Simulation summary

crystal & system & functional & remark & Bader net atomic charge of the reacting Ru at the saddle point [e] & Bader net atomic charge of the reacting N at the saddle point [e] & Bader net atomic charge of the reacting Hf at the saddle point [e] & Bader net atomic charge of the reacting C at the saddle point [e] \\
\hline
bare (0001) face of ruthenium & reaction [C6H17N2Si]* + Hf(MeCp)2Me(OMe) → Me* + [C6H17N2Si]Hf(MeCp)2(OMe)* (Hf(MeCp)2Me(OMe) = methoxo(methyl)bis(methylcyclopentadienyl)hafnium) at a full inhibitor layer of bis(dimethylamino)dimethylsilane (bound by SiMe2(NMe2)2 → SiC6H17N2* + ½ H2; 1.9 per nm²), supercell area of 1.57 nm² & r2SCAN+rVV10 & an unconfirmed saddle & 0.06 & -1.43 & 2.30 & -0.46 \\